Within hybrid DFT (HSE06), C on O's site next to Ti on Hf's site in monoclinic HfO2 (P21/c) (charge +1, spin 1/2, on the O site with 3 Hf at a mean 2.08 Å, about C1 symmetry, nucleus: O with 1 C at 1.39 Å, 1 Ti at 2.06 Å and 2 Hf at 2.34 to 2.56 Å, 1.39 Å from the atom with the most spin) (remark: this charge is never the stable one) is found to have an isotropic ¹⁷O hyperfine constant A_iso of -14.7 MHz, a ¹⁷O anisotropic hfi parameter (A∥ − a)/2 of -18.1 MHz, an electric quadrupole interaction constant eQV_zz/h of O-17 of -6.96 MHz, an electric field gradient asymmetry parameter of 0.16, a Voronoi atomic spin population ρ of 0.110 electrons and a s-orbital spin population in the atom's PAW sphere of 0.002 electrons.
Within DD-PBE0 on HSE06 geometries, the Mg–vacancy complex (Mg_Al–V_O) in theta-Al2O3 (charge 0, spin 1/2, on the O site with 3 Al at a mean 1.83 Å and the Al site with 6 O at a mean 1.93 Å, about C1 symmetry, nucleus: O with 4 Al at 1.78 to 1.99 Å, 1.78 Å from the atom with the most spin) (remark: this charge is never the stable one) is found to have an isotropic ¹⁷O hyperfine constant A_iso of -18.2 MHz, a ¹⁷O anisotropic hfi parameter (A∥ − a)/2 of -3.44 MHz, an electric quadrupole interaction constant eQV_zz/h of O-17 of -1.12 MHz and a Voronoi atomic spin population ρ of 0.019 electrons.
Within DD-PBE0 on HSE06 geometries, Mo on Zr's site in monoclinic ZrO2 (P21/c) (charge 0, spin 1, about C1 symmetry, nucleus: O with 1 Mo at 2.05 Å and 2 Zr at 2.06 to 2.13 Å, 2.05 Å from the atom with the most spin) is found to have an isotropic ¹⁷O hyperfine constant A_iso of 1.70 MHz, a ¹⁷O anisotropic hfi parameter (A∥ − a)/2 of -3.00 MHz, an electric quadrupole interaction constant eQV_zz/h of O-17 of -2.96 MHz and a Voronoi atomic spin population ρ of 0.074 electrons.